DFT results

SOGGA11 gives CaY2Au2CuIn3 (Cm) a DOS within ~0.4 eV of E<sub>F</sub> of 0.465 states/eV per atom.
r2SCAN+rVV10 predicts that In<sub>Mg</sub> in orthorhombic Mg<sub>3</sub>Sr<sub>4</sub> (Cmmm, #65) (1 in 12) has a DOS within ~0.4 eV of E<sub>F</sub> of 0.999 states/eV per atom.
optPBE-vdW gives Vac<sub>Y</sub> (q = 0) in tetragonal Ga<sub>9</sub>ScY<sub>2</sub> (P4/mmm, #123) (48-atom cell) a DOS within ~0.4 eV of E<sub>F</sub> of 0.402 states/eV per atom.
PBEsol predicts that Ge<sub>Tl</sub> in cubic TlPd<sub>3</sub>H (Pm-3m, #221) (1 in 7) (remark: doubtful: the average over energy may be far from the value at the Fermi level itself, and can even change the other way) has a DOS within ~0.4 eV of E<sub>F</sub> of 0.138 states/eV per atom.
rev-vdW-DF2 predicts that a neutral W-on-Te antisite (site 2 of 2) in NbW3Se6Te2 (P3m1) (36-atom cell) has a DOS within ~0.4 eV of E<sub>F</sub> of 0.309 states/eV per atom.
PBEsol predicts that Co<sub>Ag</sub> (q = 0) (next to 6 Ag, 3 Co and 3 Cu) in rhombohedral CuAg<sub>2</sub>Co<sub>2</sub> (R3m, #160) (35-atom cell) has a DOS within ~0.4 eV of E<sub>F</sub> of 0.960 states/eV per atom, a near-E<sub>F</sub> spin polarization of -68.82 %, a net spin magnetization integrated over the cell of 25.05 Bohr magnetons and a maximum local spin moment of 1.803 Bohr magnetons.
r2SCAN gives Ge<sub>Si</sub> in triclinic NiCu<sub>4</sub>Si<sub>2</sub>S<sub>7</sub> (P1, #1) (1 in 4) a DOS within ~0.4 eV of E<sub>F</sub> of 0.302 states/eV per atom, a near-E<sub>F</sub> spin polarization of -26.23 %, a net spin magnetization integrated over the cell of 3.791 Bohr magnetons and a maximum local spin moment of 1.090 Bohr magnetons.
r2SCAN+SOC predicts that a neutral Ge-on-Al antisite (next to 3 Ge and 1 Pt) in Y2PtAl6Ge4 (R-3m) (52-atom cell) has a DOS within ~0.4 eV of E<sub>F</sub> of 0.256 states/eV per atom.